DFT results

- AgSc2AsSe2 (I-4m2), +3% [100] uniaxial strain, lateral dimensions fixed: MACE-MPA-0 (machine-learned potential) strain-induced change in total energy 5.134 meV atom⁻¹, uniaxial normal stress (compression negative) 1.891 GPa
- Ruddlesden-Popper barium orthostannate, shear strain of +1.5% between the [001] and [100] directions: DFT (LDA) strain-induced change in total energy 0.543 meV atom⁻¹, τ 0.720 GPa
- silicon carbide (Imm2), (001)-plane biaxial strain: +3%, cell clamped out of plane: GFN1-xTB (tight binding) strain-induced change in total energy 32.57 meV atom⁻¹, mean biaxial stress (tension positive) 13.48 GPa
- Ba2YAg5S6 (C2/m), +1% biaxial strain in the (010) plane, other dimensions held: PET-MAD-S 1.6 (machine-learned potential) strain-induced change in total energy 1.900 meV atom⁻¹, mean biaxial stress (tension positive) 1.271 GPa
- MgLaCuP2 (P3m1), biaxially strained by -0.8% in the (11-20) plane: DFT (LDA) strain-induced change in total energy 1.412 meV atom⁻¹, mean biaxial stress (tension positive) -1.417 GPa
- KCuCl2 (R-3m), biaxially strained by +1% in the (0001) plane: DFT-PBEsol strain-induced change in total energy 0.093 meV atom⁻¹, mean biaxial stress (tension positive) 0.089 GPa
- CaBi2SnO6 (R3), +1% [11-20] uniaxial strain, lateral dimensions fixed: DFT-PBEsol strain-induced change in total energy 0.740 meV atom⁻¹, uniaxial normal stress (compression negative) 1.607 GPa
- ordered Sr0.25Ca0.75S (P4/mmm), uniaxial strain ε = +1.5% along [110]: r2SCAN+D3(BJ) strain-induced change in total energy 2.104 meV atom⁻¹, uniaxial normal stress (compression negative) 1.829 GPa
- trigonal silver dicyanamide (P3_121), uniaxial strain ε = +3% along [1-100]: DFT-PBEsol strain-induced change in total energy 0.361 meV atom⁻¹, uniaxial normal stress (compression negative) 0.262 GPa
- Ca2AsPS6 (R3), -1% biaxial strain in the (0001) plane: MACE-MPA-0+D3(BJ) (machine-learned potential) strain-induced change in total energy 1.228 meV atom⁻¹, mean biaxial stress (tension positive) -0.870 GPa
- CsNaPdH2 (I4mm), biaxially strained by -0.75% in the (001) plane: r2SCAN+D3(BJ)-ATM strain-induced change in total energy 0.306 meV atom⁻¹, mean biaxial stress (tension positive) -0.303 GPa
- Ga2NP (P3m1), biaxially strained by -1.2% in the (10-10) plane: DFT-r2SCAN strain-induced change in total energy 3.371 meV atom⁻¹, mean biaxial stress (tension positive) -2.951 GPa
- MgZrIrIn (F-43m), +3% uniaxial strain along [110]: TM strain-induced change in total energy 7.368 meV atom⁻¹, uniaxial normal stress (compression negative) 4.531 GPa
- KNa4CuO2Se (P4/mmm), -1.5% uniaxial strain along [001]: DFT (LDA) strain-induced change in total energy 1.482 meV atom⁻¹, uniaxial normal stress (compression negative) -1.667 GPa
- Sn2PbGeSe2Te2 (Pm), -1.6% biaxial strain in the (001) plane: rVV10 strain-induced change in total energy 3.735 meV atom⁻¹, mean biaxial stress (tension positive) -1.256 GPa
- 15R-zinc sulfide, uniaxial strain ε = +2.4% along [11-20]: DFT-PBEsol strain-induced change in total energy 3.138 meV atom⁻¹, uniaxial normal stress (compression negative) 2.171 GPa
- ordered Sr0.5Ca0.5I2 (P2/m), (100)-plane biaxial strain: +2%, cell clamped out of plane: SevenNet-0+D3(BJ) (machine-learned potential) strain-induced change in total energy 3.515 meV atom⁻¹, mean biaxial stress (tension positive) 0.634 GPa
- CuIn2AsSe2 (I-4m2), biaxially strained by -3% in the (001) plane: PBEsol+SOC strain-induced change in total energy 10.24 meV atom⁻¹, mean biaxial stress (tension positive) -2.209 GPa
- Ga3Al2P2Sb3 (R3m), (0001)-plane biaxial strain: +1%, cell clamped out of plane: DFT-PBEsol strain-induced change in total energy 2.396 meV atom⁻¹, mean biaxial stress (tension positive) 1.496 GPa
- ordered Si1.5Ge0.5C (I-4m2), biaxially strained by +3% in the (100) plane: PET-MAD-S 1.6 (machine-learned potential) strain-induced change in total energy 22.57 meV atom⁻¹, mean biaxial stress (tension positive) 8.901 GPa
- In6NP2As3 (P3m1), (0001)-plane biaxial strain: +2%, cell clamped out of plane: r2SCAN+D3(BJ)-ATM strain-induced change in total energy 9.511 meV atom⁻¹, mean biaxial stress (tension positive) 2.912 GPa
- Ga4NP2As (Cm), biaxially strained by +1.2% in the (001) plane: SevenNet-0 (machine-learned potential) strain-induced change in total energy 1.850 meV atom⁻¹, mean biaxial stress (tension positive) 1.264 GPa
- MgPt5 (Cmmm), +1.5% uniaxial strain along [100]: EAM (force field) strain-induced change in total energy 1.040 meV atom⁻¹, uniaxial normal stress (compression negative) 1.409 GPa
- MgAg2SnSe4 (I-42m), +1% biaxial strain in the (100) plane: rMS-RPBEl strain-induced change in total energy 0.652 meV atom⁻¹, mean biaxial stress (tension positive) 0.376 GPa